First-principles data

monoclinic HfO2 in P21/c, interstitial F, charge -1, C1 symmetry, atom: the defect's F, with 3 Hf and 6 O as neighbours by DFT-r2SCAN -> largest principal self-force constant with all other atoms frozen 15.8 eV/Å², on-site IFC (intermediate axis, other atoms fixed) 11.1 eV/Å², minimum principal value of the onsite force-constant tensor Φii (all other atoms clamped) 4.11 eV/Å²
alpha-quartz SiO2, B_Si, charge -1, C2 symmetry, atom: the defect's B, with 4 O as neighbours by DFT-r2SCAN -> largest principal self-force constant with all other atoms frozen 29.6 eV/Å², on-site IFC (intermediate axis, other atoms fixed) 27.0 eV/Å², minimum principal value of the onsite force-constant tensor Φii (all other atoms clamped) 26.9 eV/Å²
rutile SnO2, C_O, charge +2, C1 symmetry, atom: the defect's C, with 2 O and 1 Sn as neighbours by DFT-r2SCAN -> largest principal self-force constant with all other atoms frozen 60.2 eV/Å², on-site IFC (intermediate axis, other atoms fixed) 49.0 eV/Å², minimum principal value of the onsite force-constant tensor Φii (all other atoms clamped) 12.9 eV/Å²
monoclinic ZrO2, N_O–N_O complex, charge +3, at a 3-fold site of O, C1 symmetry, atom: the other of the defect's two N, with 1 N and 3 Zr as neighbours by DFT-r2SCAN -> largest principal self-force constant with all other atoms frozen 93.6 eV/Å², on-site IFC (intermediate axis, other atoms fixed) 9.38 eV/Å², minimum principal value of the onsite force-constant tensor Φii (all other atoms clamped) 4.83 eV/Å²
sapphire (Al2O3), C_O–Va_O complex, charge 0, C1 symmetry, atom: the defect's C, with 4 Al as neighbours by DFT-r2SCAN -> largest principal self-force constant with all other atoms frozen 42.6 eV/Å², on-site IFC (intermediate axis, other atoms fixed) 27.1 eV/Å², minimum principal value of the onsite force-constant tensor Φii (all other atoms clamped) 13.2 eV/Å²
4H-SiC in P63mc, O on C's site next to O on C's site, 4H polytype, charge +2, C1 symmetry, atom: the defect's O with the shorter distance to its nearest Si, with 3 Si as neighbours by DFT-r2SCAN -> largest principal self-force constant with all other atoms frozen 20.2 eV/Å², on-site IFC (intermediate axis, other atoms fixed) 16.8 eV/Å², minimum principal value of the onsite force-constant tensor Φii (all other atoms clamped) 6.97 eV/Å²
diamond cubic Si in Fd-3m, C_Si–N_Si complex, charge -1, C3v symmetry, atom: the defect's N, with 3 Si as neighbours by DFT-r2SCAN -> largest principal self-force constant with all other atoms frozen 19.9 eV/Å², on-site IFC (intermediate axis, other atoms fixed) 19.6 eV/Å², minimum principal value of the onsite force-constant tensor Φii (all other atoms clamped) 5.82 eV/Å²
wurtzite BeO in P6_3mc, B_Be–Li_Be complex, charge 0, Cs symmetry, atom: the defect's B, with 4 O as neighbours by DFT-r2SCAN -> largest principal self-force constant with all other atoms frozen 32.9 eV/Å², on-site IFC (intermediate axis, other atoms fixed) 26.6 eV/Å², minimum principal value of the onsite force-constant tensor Φii (all other atoms clamped) 25.6 eV/Å²